According to DFT-LDA, tetrataenite (FeNi) (+2.4% biaxial strain in the (001) plane) has a density of states within about 0.2 eV of the Fermi level of 0.753 states/eV per atom, a mean Fermi velocity of 3.884 10⁵ m/s, a spin polarisation near the Fermi level of -40.03 % and a largest spin moment on one atom of 2.506 μB. Experimentally, unstrained Fe0.5Ni0.5 (alloy, Fm-3m) has an ordered moment of 2.54 μB (single crystal, for Fe, 300 K, disordered, neutron scattering). At the r²SCAN+rVV10 level, Ru3W in Pm-3m (on the lattice of NbRu3) shows a density of states within about 0.2 eV of the Fermi level of 0.876 states/eV per atom, a mean Fermi velocity of 4.967 10⁵ m/s, a shear modulus (Hill average) of 171.5 GPa, a Young's modulus (Hill average) of 432.4 GPa, an elastic constant C11 of 449.6 GPa and an elastic constant C12 of 226.1 GPa. At the DFT (PBEsol) level, CuCoNb in Imma (-1.2% uniaxial strain along [001]) shows a density of states within about 0.2 eV of the Fermi level of 1.283 states/eV per atom, a spin polarisation near the Fermi level of 5.40 %, a largest spin moment on one atom of 0.225 μB, an energy relative to the unstrained cell of 1.042 meV/atom and a uniaxial stress, positive in tension of -2.277 GPa. At the TPSS level, niobium diboride in P6/mmm (on the lattice of ZrB2) shows a density of states within about 0.2 eV of the Fermi level of 0.424 states/eV per atom and a mean Fermi velocity of 7.180 10⁵ m/s.